surface reaction cyclo[CH<sub>2</sub>CH<sub>2</sub>CH<sub>2</sub>CHCHCH](ads) → chd(ads) + H(ads) on Rh(100), chd: 1,3-cyclohexadiene by harmonic transition-state theory on rev-vdW-DF2 (remark: this method missed its lab check on barriers) -> log₁₀ of the forward rate constant k<sub>f</sub> (s⁻¹) at 200 °C 10.9, log₁₀ of the forward rate constant k<sub>f</sub> (s⁻¹) at 300 °C 11.2, log₁₀ of the forward rate constant k<sub>f</sub> (s⁻¹) at 400 °C 11.5, log10 of the reverse rate constant in s⁻¹ at 300 °C, per site at unit coverages 6.9
amorphous Ga-Zn oxide (Ga:Zn = 5:1), Ga atom (bonded to 4 O at 1.83 to 1.90 Å) (the highest in coupling of 3 such), defect-free, quenched sample 7 by r2SCAN with semicore states (remark: such values missed their lab check; a learned potential made the glass) -> nuclear quadrupole coupling constant C_Q of ⁷¹Ga 21.6 MHz
LaAlO<sub>3</sub> in the amorphous state, one H2O molecule, transition state with closest guest–host pair H···O at 1.40 Å, in one cell's bottleneck centred 1.14 Å from the nearest atom of the glass without the guest by r2SCAN+rVV10 (remark: a learned potential made the glass; bonds of the glass change; for the intact gas, which may also react with the glass; the gas reacts beyond the saddle; one of the path's saddles is unconfirmed, so the barrier may be too low; a lower path may be missing) -> harmonic vibrational frequency of the guest's highest mode with the glass atoms frozen 2940 cm-1, 2nd highest harmonic frequency from the guest-only partial Hessian 2380 cm-1, ω<sub>harm</sub> of the guest (3rd highest mode, fixed host) 1700 cm-1, 4th highest guest harmonic frequency in the frozen-host approximation 1120 cm-1, 5th highest guest harmonic frequency in the frozen-host approximation 1050 cm-1, 6th highest guest harmonic frequency in the frozen-host approximation 860 cm-1
layered Ruddlesden-Popper perovskite Ba<sub>4</sub>Zr<sub>3</sub>O<sub>10</sub>, (001) film at -2% biaxial strain, Cmce (No. 64, formerly Cmca) by PBEsol (remark: not checked against measurements; the Ruddlesden-Popper cell can't hold tilts that may lower it) -> lowest zone-centre optical mode frequency (34-atom cell, LO–TO splitting neglected) 52 cm-1, frequency of the highest zone-center optical mode (34 atoms per cell, no LO/TO splitting) 810 cm-1
acetic acid adsorbed on bare tetragonal W2N(001), of the β-Mo2N type, coverage 0.68 per nm², reacted: split into C2H3O (on W) and OH (on W), 1 C-O bond opened by rev-vdW-DF2 (remark: the same calculation in r2SCAN+rVV10 missed its lab check; the surface is metastable, as it has a lower form; other products may be lower) -> reaction energy for chemisorption from the gas, with reaction at the surface (negative = exothermic) -2.63 eV
SiHCl<sub>3</sub> on the Ni-precovered (7.8 atoms nm⁻²), Ni/Si-terminated NiSi(111) surface, supercell area of 1.16 nm² by rev-vdW-DF2 (remark: this method missed its lab check on clean surfaces; an adsorbed state may be short-lived; it may split as it lands; it binds differently on the clean surface) -> change in E<sub>ads</sub> with respect to the pristine surface (positive = less strongly bound) -1.19 eV
ZrN (100) surface, bare before adsorption, with 9.5 × 10¹⁴ O atoms/cm² adsorbed, reaction O(g) → O(surface), 0.84 nm² supercell by r2SCAN+rVV10 (remark: not checked against measurements; a rebuilt layer, which a real surface needn't reach; the slab may be too thin) -> mean energy of reaction for building up this coverage from zero -7.05 eV
amorphous In-Ga-Zn oxide (In:Ga:Zn = 3:1:1), O atom (of a hydroxyl; neighbours Zn at 1.91 Å (which has 5 O), In at 2.15 Å (6 O), In at 2.59 Å (6 O); H at 0.999 Å; 1.0 Å from the defect) at interstitial H (charge -1; as a hydroxyl; nearest metals Zn at 2.3 Å, In at 2.4 Å, In at 2.5 Å, In at 3.0 Å and In at 3.2 Å) by LAK ΔSCF on r2SCAN geometries (remark: a learned potential made the glass; it may ionize in a larger cell; metals trap two of the electrons, and in HSE06 such forms are almost never as stable as charge +1; without the cell's charged background, about 0.2 eV higher per unit of positive charge) -> O 1s core-level binding energy shift relative to the O average in the defect-free film 0.86 eV
clean RuAl(110) surface, ordered monolayer of the thiol C12H26S (R-SH → RS* + ½ H2, R = dodecyl), 3.19 molecules/nm², 2 per cell by r2SCAN+rVV10 on rev-vdW-DF2 geometries (remark: not checked against measurements; r2SCAN+rVV10's magnetism here may be an artefact) -> reaction energy per molecule relative to the uncoated surface and gas-phase molecules (negative = favorable) -3.10 eV, bare-surface work function Φ<sub>0</sub> 4.81 eV
GdScO<sub>3</sub> with the perovskite structure, (110) epilayer, +2% equibiaxial strain, Pnma, pseudocubic axes chosen so that a ≤ b by LDA (remark: the same calculation in PBEsol on the r2SCAN+rVV10 structure missed its lab check) -> a-axis high-frequency permittivity ε<sub>∞</sub> 4.93, ε<sub>∞</sub> along b 4.93, c-axis electronic dielectric constant 4.68
β-phase Si<sub>3</sub>N<sub>4</sub> (0001) surface functionalized with NH<sub>2</sub> at 6.0 groups/nm² and NH at 6.0 groups/nm², etch step (*N)2(*NH)SiF + HF(g) + H2O(g) → (*N)2SiF2···*NH2 + H2O(g) (HF adding across the Si-N back bond (to *NH), with H2O as the proton's relay; biaxially strained by +4%), cell area 1.62 nm² by HSE06-D3(BJ)//r2SCAN+rVV10 with a ωB97M-V cluster correction (remark: r2SCAN+rVV10 missed its lab check on barriers; the saddle covers only part of the step) -> forward barrier from the adsorbed state 1.49 eV, overall energy barrier (largest increase from any state to a subsequent one, including desorption) 1.49 eV
amorphous In-Ga-Zn-O (In:Ga:Zn = 3:2:1), In atom (bonded to 5 O; 3.22 Å from the defect) at interstitial H (charge +1; as a hydroxyl; nearest metals Ga at 2.3 Å, Zn at 2.5 Å, Ga at 2.7 Å, In at 2.7 Å and Ga at 3.0 Å) by r2SCAN (remark: such values missed their lab check, which had only other elements; a learned potential made the glass) -> C_Q(¹¹⁵In) -156 MHz, asymmetry parameter of the nuclear quadrupole interaction 0.82